formula  symmetry  system  theory  cell parameter a [Å]  b [Å]  c [Å]  theoretical density [g cm⁻³]  average nearest-neighbour interatomic distance [Å]  minimum first-shell distance around Ni [Å]
Ni3HfSi4  #6  biaxially strained by -1.5% in the (010) plane  r²SCAN  4.888  3.539  6.395  7.249  2.330  2.257